Calculated properties

At the r2SCAN with HSE06 band edges level, a calcium self-interstitial (Ca_i) in Ca4NiO6 in No. 167 (remark: further charges may be stable) shows a PL band width W(300 K) for hole capture by the +1 state of 0.53 eV.
At the r2SCAN with HSE06 band edges level, aluminum substituting for scandium (Al_Sc) in Sc2(CN2)3 in No. 167 shows a FWHM at room temperature of the luminescence from electron capture by a centre of charge +1 of 0.57 eV.